Calculated properties

We ran r²SCAN + harmonic transition-state theory on interstitial Ar (Ar_i) diffusion in Mo3Si in Pm-3n (under 1 bar of Ar, as if the solution stayed dilute and no compound formed) (remark: not checked against measurements; the small cell strains the interstitial, raising its energy) and found that its log10 of the permeability in atoms/(m s) (100 °C) is -177.3, its log10 of the permeability in atoms/(m s) (400 °C) is -91.6 and its log10 of the permeability in atoms/(m s) (800 °C) is -51.9. We ran PBEsol + harmonic transition-state theory on rescaled r²SCAN geometries and vibrations on S migration by the interstitial mechanism in TaN in P-62m (at rest S takes a site of N and pushes that atom out, in the fastest direction, along [001], under 1 bar of S2, as if the solution stayed dilute and no compound formed) (remark: not checked against measurements; the small cell strains the interstitial, raising its energy; the small cell strains the saddle, raising its energy; one saddle of the network is mostly a move of host atoms, with an assumed prefactor; a lower path may have been missed) and found that its log10 of the permeability in atoms/(m s) (100 °C) is -89.8, its log10 of the permeability in atoms/(m s) (400 °C) is -42.4 and its log10 of the permeability in atoms/(m s) (800 °C) is -20.3. We ran RPBE + harmonic transition-state theory on rescaled r²SCAN geometries and vibrations on F migration by the interstitial mechanism in Re in P63/mmc (in the fastest direction, along [001], under 1 bar of F2, as if the solution stayed dilute and no compound formed) (remark: not checked against measurements; reaching this path from the most stable site may cost more) and found that its log10 of the permeability in atoms/(m s) (100 °C) is -27.2, its log10 of the permeability in atoms/(m s) (400 °C) is -7.3 and its log10 of the permeability in atoms/(m s) (800 °C) is 2.0. When interstitial S (S_i) diffusion in Pt in Fm-3m (under 1 bar of S2, as if the solution stayed dilute and no compound formed) is calculated with RPBE + harmonic transition-state theory on rescaled r²SCAN geometries and vibrations (remark: not checked against measurements; run without spin, though r2SCAN would give the crystal moments; the small cell strains the interstitial, raising its energy; the small cell strains the saddle, raising its energy), the log10 of the permeability in atoms/(m s) (100 °C) is -21.0, the log10 of the permeability in atoms/(m s) (400 °C) is -3.9 and the log10 of the permeability in atoms/(m s) (800 °C) is 4.1. When interstitial N (N_i) diffusion in Ag in Fm-3m (under 1 bar of N2, as if the solution stayed dilute and no compound formed) is calculated with RPBE + harmonic transition-state theory on rescaled r²SCAN geometries and vibrations (remark: the same calculation in r2SCAN missed its lab check on diffusivities), the log10 of the permeability in atoms/(m s) (100 °C) is -36.1, the log10 of the permeability in atoms/(m s) (400 °C) is -11.8 and the log10 of the permeability in atoms/(m s) (800 °C) is -0.5. When interstitial I (I_i) diffusion in Ni2Al3 in P-3m1 (at rest I takes a site of Al and pushes that atom out, in the fastest direction, along [001], under 1 bar of I2, as if the solution stayed dilute and no compound formed) is calculated with PBEsol + harmonic transition-state theory on rescaled r²SCAN geometries and vibrations (remark: not checked against measurements; the lowest interstitial has a host atom off its site, which may take a high barrier to reach; in the undisturbed crystal it would dissolve less, bind to vacancies much more strongly and perhaps move faster; one saddle of the network is mostly a move of host atoms, with an assumed prefactor; reaching this path from the most stable site may cost more), the log10 of the permeability in atoms/(m s) (100 °C) is -49.9, the log10 of the permeability in atoms/(m s) (400 °C) is -19.9 and the log10 of the permeability in atoms/(m s) (800 °C) is -6.0. We ran r²SCAN + harmonic transition-state theory on interstitial C (C_i) diffusion in MoP in P-6m2 (in the fastest direction, within the (001) plane, under 1 bar each of CH4 and H2, as if the solution stayed dilute and no compound formed) (remark: not checked against measurements) and found that its log10 of the permeability in atoms/(m s) (100 °C) is -52.9, its log10 of the permeability in atoms/(m s) (400 °C) is -17.0 and its log10 of the permeability in atoms/(m s) (800 °C) is -0.2. When interstitial S (S_i) diffusion in Ta in P4_2/mnm (in the fastest direction, along [001], under 1 bar of S2, as if the solution stayed dilute and no compound formed) is calculated with RPBE + harmonic transition-state theory on rescaled r²SCAN geometries and vibrations (remark: not checked against measurements), the log10 of the permeability in atoms/(m s) (800 °C) is 15.7. When Cl migration by the interstitial mechanism in NbN in P-6m2 (at rest Cl takes a site of N and pushes that atom out, in the fastest direction, along [001], under 1 bar of Cl2, as if the solution stayed dilute and no compound formed) is calculated with PBEsol + harmonic transition-state theory on rescaled r²SCAN geometries and vibrations (remark: not checked against measurements; the small cell strains the interstitial, raising its energy; the small cell strains the saddle, raising its energy; a lower path may have been missed; reaching this path from the most stable site may cost more), the log10 of the permeability in atoms/(m s) (100 °C) is -132.7, the log10 of the permeability in atoms/(m s) (400 °C) is -65.7 and the log10 of the permeability in atoms/(m s) (800 °C) is -34.6. We ran RPBE + harmonic transition-state theory on rescaled r²SCAN geometries and vibrations on Br migration by the interstitial mechanism in VSi2 in P6222 (at rest Br takes a site of Si and pushes that atom out, in the fastest direction, within the (001) plane, under 1 bar each of HBr and H2, as if the solution stayed dilute and no compound formed) (remark: not checked against measurements; the lowest interstitial has a host atom off its site, which may take a high barrier to reach; in the undisturbed crystal it would dissolve less, bind to vacancies much more strongly and perhaps move faster; the small cell strains the saddle, raising its energy) and found that its log10 of the permeability in atoms/(m s) (100 °C) is -118.0, its log10 of the permeability in atoms/(m s) (400 °C) is -58.3 and its log10 of the permeability in atoms/(m s) (800 °C) is -30.5. We ran PBEsol + harmonic transition-state theory on rescaled r²SCAN geometries and vibrations on interstitial O (O_i) diffusion in TaB2 in P6/mmm (in the fastest direction, within the (001) plane, under 1 bar each of H2O and H2, as if the solution stayed dilute and no compound formed) (remark: not checked against measurements; the real crystal is probably full of vacancies, unlike this ideal one; a lower path may have been missed) and found that its log10 of the permeability in atoms/(m s) (100 °C) is -47.2, its log10 of the permeability in atoms/(m s) (400 °C) is -17.3 and its log10 of the permeability in atoms/(m s) (800 °C) is -3.3. When N migration by the interstitial mechanism in Ti2AlC in P63/mmc (in the fastest direction, within the (001) plane, under 1 bar of N2, as if the solution stayed dilute and no compound formed) is calculated with RPBE + harmonic transition-state theory on rescaled r²SCAN geometries and vibrations (remark: not checked against measurements; reaching this path from the most stable site may cost more; beyond the dilute limit, so only a formal value), the log10 of the permeability in atoms/(m s) (100 °C) is 12.4, the log10 of the permeability in atoms/(m s) (400 °C) is 15.0 and the log10 of the permeability in atoms/(m s) (800 °C) is 16.3. We ran RPBE + harmonic transition-state theory on rescaled r²SCAN geometries and vibrations on N migration by the interstitial mechanism in WSi2 in I4/mmm (in the fastest direction, within the (001) plane, under 1 bar each of NH3 and H2, as if the solution stayed dilute and no compound formed) (remark: not checked against measurements) and found that its log10 of the permeability in atoms/(m s) (100 °C) is -38.9, its log10 of the permeability in atoms/(m s) (400 °C) is -11.1 and its log10 of the permeability in atoms/(m s) (800 °C) is 1.8. When interstitial Cl (Cl_i) diffusion in Nb2N in P-31m (at rest Cl takes a site of N and pushes that atom out, in the fastest direction, within the (001) plane, under 1 bar each of HCl and H2, as if the solution stayed dilute and no compound formed) is calculated with PBEsol + harmonic transition-state theory on rescaled r²SCAN geometries and vibrations (remark: not checked against measurements; the lowest interstitial has a host atom off its site, which may take a high barrier to reach; in the undisturbed crystal it would dissolve less, bind to vacancies more strongly and perhaps move faster; the small cell strains the saddle, raising its energy; reaching this path from the most stable site may cost more), the log10 of the permeability in atoms/(m s) (100 °C) is -59.4, the log10 of the permeability in atoms/(m s) (400 °C) is -25.7 and the log10 of the permeability in atoms/(m s) (800 °C) is -10.0. When interstitial F (F_i) diffusion in HfC in Fm-3m (at rest F takes a site of C and pushes that atom out, under 1 bar of F2, as if the solution stayed dilute and no compound formed) is calculated with RPBE + harmonic transition-state theory on rescaled r²SCAN geometries and vibrations (remark: not checked against measurements; reaching this path from the most stable site may cost more), the log10 of the permeability in atoms/(m s) (100 °C) is -27.9, the log10 of the permeability in atoms/(m s) (400 °C) is -7.3 and the log10 of the permeability in atoms/(m s) (800 °C) is 2.2. We ran r²SCAN+rVV10 + harmonic transition-state theory on rescaled r²SCAN geometries and vibrations on P migration by the interstitial mechanism in TiAlN2 in I41/amd (at rest P takes a site of N and pushes that atom out, in the fastest direction, within the (001) plane, under 1 bar each of PH3 and H2, as if the solution stayed dilute and no compound formed) (remark: not checked against measurements; the small cell strains the interstitial, raising its energy; the small cell strains the saddle, raising its energy; one saddle of the network is mostly a move of host atoms, with an assumed prefactor) and found that its log10 of the permeability in atoms/(m s) (100 °C) is -107.0, its log10 of the permeability in atoms/(m s) (400 °C) is -49.1 and its log10 of the permeability in atoms/(m s) (800 °C) is -22.1. We ran r²SCAN+rVV10 + harmonic transition-state theory on rescaled r²SCAN geometries and vibrations on interstitial C (C_i) diffusion in V2N in P-31m (on the way C takes a site of N and pushes that atom out, in the fastest direction, along [001], under 1 bar each of CH4 and H2, as if the solution stayed dilute and no compound formed) (remark: not checked against measurements; the lowest interstitial has a host atom off its site, which may take a high barrier to reach; in the undisturbed crystal it would dissolve less, bind to vacancies more strongly and perhaps move faster; one saddle of the network is mostly a move of host atoms, with an assumed prefactor) and found that its log10 of the permeability in atoms/(m s) (100 °C) is -17.5. We ran RPBE + harmonic transition-state theory on rescaled r²SCAN geometries and vibrations on F migration by the interstitial mechanism in WN in Pm-3m (at rest F takes a site of N and pushes that atom out, under 1 bar of F2, as if the solution stayed dilute and no compound formed) (remark: not checked against measurements; the lowest interstitial has a host atom off its site, which may take a high barrier to reach; in the undisturbed crystal it would dissolve less, bind to vacancies much more strongly and perhaps move faster; a lower path may have been missed; reaching this path from the most stable site may cost more) and found that its log10 of the permeability in atoms/(m s) (800 °C) is -0.2. We ran PBEsol + harmonic transition-state theory on rescaled r²SCAN geometries and vibrations on O migration by the interstitial mechanism in W2C in P-31m (in the fastest direction, within the (001) plane, under 1 bar each of H2O and H2, as if the solution stayed dilute and no compound formed) (remark: not checked against measurements) and found that its log10 of the permeability in atoms/(m s) (100 °C) is -20.2, its log10 of the permeability in atoms/(m s) (400 °C) is -2.4 and its log10 of the permeability in atoms/(m s) (800 °C) is 6.0. When interstitial C (C_i) diffusion in Co in P6_3/mmc (ferromagnetic, in the fastest direction, within the (001) plane, under 1 bar each of CH4 and H2, as if the solution stayed dilute and no compound formed) is calculated with r²SCAN + harmonic transition-state theory on rescaled RPBE geometries and vibrations (remark: the same calculation in RPBE missed its lab check on diffusivities; this functional tends to overestimate metals' moments), the log10 of the permeability in atoms/(m s) (100 °C) is -16.5, the log10 of the permeability in atoms/(m s) (400 °C) is 3.6 and the log10 of the permeability in atoms/(m s) (800 °C) is 13.1. When interstitial I (I_i) diffusion in TiSi2 in Fddd (at rest I takes a site of Si and pushes that atom out, with a the shortest axis and c the longest, in the fastest direction, along [001], under 1 bar of I2, as if the solution stayed dilute and no compound formed) is calculated with r²SCAN+rVV10 + harmonic transition-state theory on rescaled r²SCAN geometries and vibrations (remark: not checked against measurements; the small cell strains the interstitial, raising its energy; the small cell strains the saddle, raising its energy; one saddle of the network is mostly a move of host atoms, with an assumed prefactor; one hop wasn't confirmed by a DFT saddle, so a barrier may be higher), the log10 of the permeability in atoms/(m s) (100 °C) is -86.2, the log10 of the permeability in atoms/(m s) (400 °C) is -40.1 and the log10 of the permeability in atoms/(m s) (800 °C) is -18.6. We ran r²SCAN + harmonic transition-state theory on interstitial P (P_i) diffusion in Ti2N in P4_2/mnm (at rest P takes a site of N and pushes that atom out, in the fastest direction, along [001], under 1 bar each of PH3 and H2, as if the solution stayed dilute and no compound formed) (remark: not checked against measurements; the lowest interstitial has a host atom off its site, which may take a high barrier to reach; in the undisturbed crystal it would dissolve less, bind to vacancies more strongly and perhaps move faster; one saddle of the network is mostly a move of host atoms, with an assumed prefactor; a lower path may have been missed; reaching this path from the most stable site may cost more) and found that its log10 of the permeability in atoms/(m s) (100 °C) is 5.1 and its log10 of the permeability in atoms/(m s) (400 °C) is 12.6.